With GGA-PBE, we obtain for TiSiC2 (P3m1, trigonal) a formation energy from the elements of -0.18 eV per atom. Calculations on Co3Ge2 (P-6m2, hexagonal) with PET-OMat-S (machine-learned potential) yield a C44 of 52.67 GPa, a Poisson's ratio (Hill) of 0.336, an isotropic aggregate VP of 5.348 km s⁻¹, an aggregate shear-wave velocity VS of 2.657 km s⁻¹ and an elastic Debye temperature θD of 377.5 K.